crystal  system  theory  remark  result
Si(100) 2×1 with both atoms of every dimer bearing one H  etch step (*Si)2(*SiH)SiH + NH3(g) → (*Si)2SiH(NH2) + *SiH2 (NH3 breaking the Si-Si dimer bond), lateral cell area of 1.18 nm²  transition-state theory on r²SCAN+rVV10  this method missed its lab check on barriers  log10 of the rate in s⁻¹ at which a free site reacts over the barrier with the gas at 1 Torr, 25 °C -11.4; log10 of the rate in s⁻¹ at which a free site reacts over the barrier with the gas at 1 Torr, 250 °C -5.2; log10 of the rate in s⁻¹ at which a free site reacts over the barrier with the gas at 1 Torr, 600 °C -1.8; log10 k_ads→TS (s⁻¹) at 25 °C, adsorbed state as reactant -5.0; log10 k_ads→TS (s⁻¹) at 250 °C, adsorbed state as reactant 2.2
a-SiO2 surface, OH coverage 4.1 nm⁻²  etch step (*O)3Si(OH) + FNO(g) → (*O)3SiF + OH(NO)(g) (FNO replacing OH), Si site with initial Si–O bond lengths of 1.59, 1.61, 1.64 and 1.65 Å, cell area 1.45 nm²  transition-state theory on RPBE//r²SCAN+rVV10  r2SCAN+rVV10 missed its lab check on barriers; a lower path may exist; one patch of a glass that a learned potential made; one site of one small amorphous model; the saddle may be that of another motion; the surface is metastable, as it has a lower form  log10 of the rate in s⁻¹ at which a free site reacts over the barrier with the gas at 1 Torr, 25 °C -14.8; log10 of the rate in s⁻¹ at which a free site reacts over the barrier with the gas at 1 Torr, 250 °C -8.3; log10 of the rate in s⁻¹ at which a free site reacts over the barrier with the gas at 1 Torr, 600 °C -4.6; log10 k_ads→TS (s⁻¹) at 25 °C, adsorbed state as reactant -5.1